Simulation summary

Within r2SCAN, Rb2Ni2US4 (C2/m) is found to have a magnitude of the Ni spin magnetic moment with spin-orbit coupling of 0.82 μ_B, a magnitude of the U spin magnetic moment with spin-orbit coupling of 1.72 μ_B and a total m$_{s}$ (with SOC) of 0.10 μB per formula unit.
BaSr$_{6}$Bi$_{3}$Fe$_{3}$O$_{16}$ (I4mm) was studied in r²SCAN+U, where its magnitude of the Fe spin magnetic moment with spin-orbit coupling equals 3.72 μ_B.
Within r2SCAN, intermetallic Nb$_{2}$FePt$_{9}$ (P4/mmm) is found to have a magnitude of the Fe spin magnetic moment with spin-orbit coupling of 3.45 μ_B.
CsCrPuO6 (Imma) was studied in r²SCAN+U, where its magnitude of the Cr spin magnetic moment with spin-orbit coupling equals 1.71 μ_B, its magnitude of the Pu spin magnetic moment with spin-orbit coupling equals 1.32 μ_B and its total m$_{s}$ (with SOC) equals 2.96 μB per formula unit.
YNp$_{2}$O$_{6}$ (yttrium neptunium oxide) (P$\bar{3}$m1) was studied in r2SCAN, where its magnitude of the Np spin magnetic moment with spin-orbit coupling equals 2.07 μ_B and its total m$_{s}$ (with SOC) equals 4.77 μB per formula unit.
Within r²SCAN+U, Na$_{2}$HgNiF$_{6}$ (sodium mercury nickel fluoride) (P2$_{1}$/c) is found to have a magnitude of the Ni spin magnetic moment with spin-orbit coupling of 1.74 μ_B.
Within r²SCAN+U, CsNp(SO$_{4}$)$_{2}$ (P2$_{1}$/c) is found to have a magnitude of the Np spin magnetic moment with spin-orbit coupling of 3.44 μ_B and a total m$_{s}$ (with SOC) of 3.89 μB per formula unit.
Within r²SCAN+rVV10, NbTe$_{2}$ (niobium(IV) telluride) (R3m) is found to have a magnitude of the Nb spin magnetic moment with spin-orbit coupling of 0.59 μ_B and a total m$_{s}$ (with SOC) of 0.83 μB per formula unit.
K2PuZrTe4 (P2/m) was studied in r²SCAN+rVV10, where its magnitude of the Pu spin magnetic moment with spin-orbit coupling equals 4.88 μ_B and its magnitude of the Zr spin magnetic moment with spin-orbit coupling equals 0.50 μ_B.
Within r2SCAN, intermetallic Y$_{2}$CoIr$_{3}$Ga$_{4}$ (P$\bar{4}$m2) is found to have a magnitude of the Co spin magnetic moment with spin-orbit coupling of 0.80 μ_B.
TlLaCu$_{2}$F$_{8}$ (thallium lanthanum copper fluoride) (I422) was studied in r2SCAN, where its magnitude of the Cu spin magnetic moment with spin-orbit coupling equals 0.76 μ_B and its total m$_{s}$ (with SOC) equals 2.00 μB per formula unit.
TaBr$_{4}$F$_{6}$ (P2$_{1}$/c) was studied in r²SCAN+rVV10, where its magnitude of the Br spin magnetic moment with spin-orbit coupling equals 0.15 μ_B and its total m$_{s}$ (with SOC) equals 0.97 μB per formula unit.
Within r2SCAN, intermetallic CoIr$_{2}$ (Cm) is found to have a magnitude of the Co spin magnetic moment with spin-orbit coupling of 2.15 μ_B and a total m$_{s}$ (with SOC) of 2.73 μB per formula unit.
Within r²SCAN+U, Li2UCl5 (Pmmn, no. 59) is found to have a magnitude of the U spin magnetic moment with spin-orbit coupling of 2.62 μ_B.
Within r2SCAN, NiPd2Pt7Sb2 (Cmmm) is found to have a magnitude of the Ni spin magnetic moment with spin-orbit coupling of 1.11 μ_B.
intermetallic Hf$_{9}$Re$_{4}$Fe (P6$_{3}$/mmc) was studied in r2SCAN, where its magnitude of the Fe spin magnetic moment with spin-orbit coupling equals 0.32 μ_B.
Cs$_{3}$TlPu$_{2}$Cl$_{9}$ (cesium thallium plutonium chloride) (C2/m) was studied in r²SCAN+U, where its magnitude of the Pu spin magnetic moment with spin-orbit coupling equals 4.91 μ_B and its total m$_{s}$ (with SOC) equals 10.71 μB per formula unit.
Zr$_{2}$MnCoIr$_{2}$Al$_{2}$ (P$\bar{4}$m2) was studied in r2SCAN, where its magnitude of the Mn spin magnetic moment with spin-orbit coupling equals 3.79 μ_B, its magnitude of the Co spin magnetic moment with spin-orbit coupling equals 1.67 μ_B and its total m$_{s}$ (with SOC) equals 2.16 μB per formula unit.
Within r²SCAN+rVV10, Cs$_{2}$Y$_{2}$PaS$_{6}$ (cesium yttrium protactinium sulfide) (C2/m) is found to have a magnitude of the Pa spin magnetic moment with spin-orbit coupling of 0.82 μ_B and a total m$_{s}$ (with SOC) of 0.93 μB per formula unit.
intermetallic Ti$_{2}$PtZn$_{2}$ (I4/mmm) was studied in r2SCAN, where its magnitude of the Ti spin magnetic moment with spin-orbit coupling equals 0.75 μ_B.
Within r2SCAN, USnN (uranium tin nitride) (P4/nmm) is found to have a magnitude of the U spin magnetic moment with spin-orbit coupling of 1.39 μ_B and a total m$_{s}$ (with SOC) of 1.72 μB per formula unit.
Within r²SCAN+U, CoPtAsO$_{6}$ (P$\bar{3}$1c) is found to have a magnitude of the Co spin magnetic moment with spin-orbit coupling of 2.72 μ_B, a magnitude of the Pt spin magnetic moment with spin-orbit coupling of 0.17 μ_B and a total m$_{s}$ (with SOC) of 3.90 μB per formula unit.
Within r²SCAN+rVV10, Ag$_{2}$CoV$_{2}$Te$_{6}$ (silver cobalt vanadium telluride) (C2/m) is found to have a magnitude of the Co spin magnetic moment with spin-orbit coupling of 0.45 μ_B, a magnitude of the V spin magnetic moment with spin-orbit coupling of 1.97 μ_B and a total m$_{s}$ (with SOC) of 3.88 μB per formula unit.
intermetallic VAu$_{6}$Zn (P4/mmm) was studied in r2SCAN, where its magnitude of the V spin magnetic moment with spin-orbit coupling equals 2.66 μ_B.
Within r²SCAN+U+rVV10, TlCuRhCl6 (C2) is found to have a magnitude of the Cu spin magnetic moment with spin-orbit coupling of 0.58 μ_B.
SrNiSb (P63/mmc) was studied in r²SCAN+rVV10, where its magnitude of the Ni spin magnetic moment with spin-orbit coupling equals 0.31 μ_B and its total m$_{s}$ (with SOC) equals 0.42 μB per formula unit.
Na$_{3}$Tl$_{3}$MnCl$_{8}$ (sodium thallium manganese chloride) (R$\bar{3}$m) was studied in r²SCAN+U+rVV10, where its magnitude of the Mn spin magnetic moment with spin-orbit coupling equals 4.52 μ_B.
Within r²SCAN+rVV10, Rb$_{3}$ThNp$_{2}$S$_{6}$ (rubidium thorium neptunium sulfide) (C2/m) is found to have a magnitude of the Np spin magnetic moment with spin-orbit coupling of 3.52 μ_B.
NpAsP (P4/nmm) was studied in r2SCAN, where its magnitude of the Np spin magnetic moment with spin-orbit coupling equals 2.79 μ_B.
Within r2SCAN, intermetallic MgMnPt$_{2}$ (I4/mmm) is found to have a magnitude of the Mn spin magnetic moment with spin-orbit coupling of 4.09 μ_B.
Pb$_{3}$VCl$_{8}$ (lead vanadium chloride) (C222) was studied in r²SCAN+U+rVV10, where its magnitude of the V spin magnetic moment with spin-orbit coupling equals 2.51 μ_B and its total m$_{s}$ (with SOC) equals 2.99 μB per formula unit.
AcAlNpO$_{6}$ (actinium aluminum neptunium oxide) (P312) was studied in r2SCAN, where its magnitude of the Np spin magnetic moment with spin-orbit coupling equals 0.94 μ_B and its total m$_{s}$ (with SOC) equals 0.94 μB per formula unit.